Crystal	Case	Theory	Remark	O 1s XPS binding energy shift (initial-state approximation) referenced to the mean of all O sites in the defect-free film [eV]	Initial-state oxygen 1s core-electron binding energy minus that of the same atom without the defect [eV]
amorphous 4:1:1 indium-gallium-zinc oxide	O atom (bonded to 3 In and 1 Ga; 3.84 Å from the defect) at an O vacancy holding one H (charge -1; as H on metal; the missing O was bonded to 4 In; nearest metals In at 1.6 Å, In at 2.0 Å, In at 2.3 Å, In at 2.7 Å and In at 3.8 Å)	DFT (r2SCAN)	not checked against measurements; a learned potential made the glass; it may ionize in a larger cell; metals trap two of the electrons, and in HSE06 such forms are almost never as stable as charge +1; without the cell's charged background, about 0.2 eV higher per unit of positive charge; with the core hole its sign may differ	0.15	-0.24
amorphous Ga-Zn oxide (Ga:Zn = 1:5)	O atom (neighbours Ga at 1.84 Å (which has 4 O), Zn at 2.03 Å (4 O), Zn at 2.09 Å (4 O), Zn at 2.17 Å (3 O); 2.99 Å from the defect) at an O vacancy holding one H (charge +1; as H on metal; the missing O was bonded to 1 Ga and 2 Zn; nearest metals Zn at 1.7 Å, Zn at 1.8 Å, Ga at 2.9 Å, Zn at 3.0 Å and Zn at 3.5 Å)	DFT (r2SCAN)	not checked against measurements; a learned potential made the glass; without the cell's charged background, about 0.2 eV higher per unit of positive charge; with the core hole its sign may differ	-0.02	0.39
amorphous In-Ga-O with In:Ga = 3:1	O atom (bonded to 4 In; 3.13 Å from the defect) at interstitial H (charge -1; as H on metal; nearest metals In at 1.8 Å, In at 1.9 Å, In at 2.9 Å, In at 3.2 Å and In at 3.3 Å)	DFT (r2SCAN)	not checked against measurements; a learned potential made the glass; usually not the lowest form at this charge; without the cell's charged background, about 0.2 eV higher per unit of positive charge; with the core hole its sign may differ	0.20	0.07
amorphous In-Ga-Zn oxide (In:Ga:Zn = 1:3:6)	O atom (bonded to 4 Zn; 3.29 Å from the defect) at an O vacancy (charge 0; the missing O was bonded to 1 Ga and 3 Zn; nearest metals Zn at 1.7 Å, Zn at 1.7 Å, Zn at 1.9 Å, Ga at 2.1 Å and Ga at 3.3 Å)	DFT (r2SCAN)	not checked against measurements; a learned potential made the glass; with the core hole its sign may differ	0.03	-0.11
amorphous 2:1:1 indium-gallium-zinc oxide	O atom (bonded to 3 In and 1 Zn; 3.27 Å from the defect) at an O vacancy with one H 2.9 Å away (charge -1; as H on metal; the missing O was bonded to 2 In, 1 Ga and 1 Zn; the metals nearest to the vacant site are Ga at 1.6 Å, In at 1.9 Å, Zn at 2.3 Å, In at 2.3 Å and Zn at 3.0 Å)	DFT (r2SCAN)	not checked against measurements; a learned potential made the glass; it may ionize in a larger cell; metals trap two of the electrons, and in HSE06 such forms are almost never as stable as charge +1; without the cell's charged background, about 0.2 eV higher per unit of positive charge; with the core hole its sign may differ	0.06	-0.04
amorphous In-Ga-Zn oxide (In:Ga:Zn = 3:1:2)	O atom (bonded to 2 In and 2 Zn; 2.61 Å from the defect) (the lower in shift of 2 such) at interstitial H (charge -1; as H on metal; nearest metals In at 1.9 Å, In at 2.0 Å, Zn at 2.3 Å, Zn at 2.8 Å and In at 3.2 Å)	DFT (r2SCAN)	not checked against measurements; a learned potential made the glass; usually not the lowest form at this charge; without the cell's charged background, about 0.2 eV higher per unit of positive charge; with the core hole its sign may differ	-0.01	-0.34
amorphous In-Zn oxide (In:Zn = 1:2)	O atom (bonded to 1 In and 2 Zn; 2.59 Å from the defect) at interstitial H (charge -1; as H on metal; nearest metals In at 1.9 Å, Zn at 2.0 Å, In at 2.2 Å, In at 3.2 Å and In at 3.2 Å)	DFT (r2SCAN)	not checked against measurements; a learned potential made the glass; usually not the lowest form at this charge; without the cell's charged background, about 0.2 eV higher per unit of positive charge; with the core hole its sign may differ	-0.32	-0.30
amorphous In2O3	O atom (bonded to 3 In; to 4 In without the defect; 2.39 Å from the defect) at an O vacancy (charge +2; the missing O was bonded to 4 In; nearest metals In at 2.1 Å, In at 2.1 Å, In at 2.6 Å, In at 3.0 Å and In at 3.5 Å)	DFT (r2SCAN)	not checked against measurements; a learned potential made the glass; without the cell's charged background, about 0.2 eV higher per unit of positive charge; with the core hole its sign may differ	0.20	0.12
amorphous Ga-Zn-O with Ga:Zn = 5:1	O atom (bonded to 3 Ga; 3.23 Å from the defect) at an O vacancy (charge 0; the missing O was bonded to 3 Ga; nearest metals Ga at 1.5 Å, Ga at 1.5 Å, Ga at 2.0 Å, Ga at 3.2 Å and Zn at 3.3 Å)	DFT (r2SCAN)	not checked against measurements; a learned potential made the glass; with the core hole its sign may differ	-0.31	-0.25
amorphous 3:2:1 indium-gallium-zinc oxide	O atom (bonded to 1 In, 1 Ga and 2 Zn; 3.15 Å from the defect) at an O vacancy (charge 0; the missing O was bonded to 2 In, 1 Ga and 1 Zn; nearest metals Zn at 1.5 Å, Ga at 1.7 Å, In at 2.2 Å, In at 2.7 Å and In at 3.2 Å)	DFT (r2SCAN)	not checked against measurements; a learned potential made the glass; with the core hole its sign may differ	0.57	0.06
amorphous In-Ga-Zn oxide (In:Ga:Zn = 5:1:6)	O atom (bonded to 1 In and 3 Zn; 3.32 Å from the defect) at interstitial H (charge +1; as a hydroxyl; nearest metals Zn at 2.4 Å, Ga at 2.5 Å, In at 2.7 Å, In at 2.7 Å and In at 3.0 Å)	DFT (r2SCAN)	not checked against measurements; a learned potential made the glass; includes a lasting rearrangement of the glass; without the cell's charged background, about 0.2 eV higher per unit of positive charge; with the core hole its sign may differ	0.76	-0.04
amorphous In-Ga oxide (In:Ga = 1:2)	O atom (bonded to 2 Ga; to 1 In and 2 Ga without the defect; 3.68 Å from the defect) at an O vacancy holding two H (charge +2; as one H on metal and a hydroxyl; the missing O was bonded to 2 In and 1 Ga; nearest metals Ga at 1.9 Å, In at 2.7 Å, Ga at 3.0 Å, Ga at 3.2 Å and In at 3.4 Å)	DFT (r2SCAN)	not checked against measurements; a learned potential made the glass; without the cell's charged background, about 0.2 eV higher per unit of positive charge; with the core hole its sign may differ	-0.07	-0.38
amorphous In-Zn oxide (In:Zn = 2:1)	O atom (bonded to 4 In; 3.25 Å from the defect) at interstitial H (charge +1; as a hydroxyl; nearest metals Zn at 2.4 Å, In at 2.6 Å, Zn at 2.8 Å, In at 2.9 Å and In at 2.9 Å)	DFT (r2SCAN)	not checked against measurements; a learned potential made the glass; without the cell's charged background, about 0.2 eV higher per unit of positive charge; with the core hole its sign may differ	0.22	0.24
amorphous Ga-Zn-O with Ga:Zn = 1:1	O atom (bonded to 2 Ga and 2 Zn; 3.61 Å from the defect) at interstitial H (charge +1; as a hydroxyl; nearest metals Ga at 2.4 Å, Zn at 2.6 Å, Zn at 2.6 Å, Ga at 2.6 Å and Zn at 2.7 Å)	DFT (r2SCAN)	not checked against measurements; a learned potential made the glass; without the cell's charged background, about 0.2 eV higher per unit of positive charge; with the core hole its sign may differ	0.40	0.08
amorphous In-Ga-Zn oxide (In:Ga:Zn = 2:1:3)	O atom (bonded to 1 Ga and 3 Zn; 3.15 Å from the defect) at interstitial H (charge +1; as a hydroxyl; nearest metals In at 2.7 Å, In at 2.8 Å, Zn at 2.8 Å, Zn at 2.8 Å and Ga at 3.1 Å)	DFT (r2SCAN)	not checked against measurements; a learned potential made the glass; includes a lasting rearrangement of the glass; without the cell's charged background, about 0.2 eV higher per unit of positive charge; with the core hole its sign may differ	-0.10	-0.28
amorphous In-Zn oxide (In:Zn = 5:1)	O atom (bonded to 3 In and 1 Zn; 3.87 Å from the defect) at an O vacancy (charge +2; the missing O was bonded to 2 In and 1 Zn; nearest metals Zn at 2.1 Å, In at 2.5 Å, In at 2.5 Å, Zn at 2.6 Å and In at 3.4 Å)	DFT (r2SCAN)	not checked against measurements; a learned potential made the glass; without the cell's charged background, about 0.2 eV higher per unit of positive charge; with the core hole its sign may differ	0.16	-0.15